We ran PBEsol on Ni2Mo2W in I4mm, #107 (-2.4% [001] uniaxial strain, lateral dimensions fixed) and found that its density of states within about 0.2 eV of the Fermi energy is 0.343 states/eV per atom, its energy difference ΔE with respect to the unstrained lattice is 13.15 meV per atom and its uniaxial stress (tension positive) is -13.16 GPa.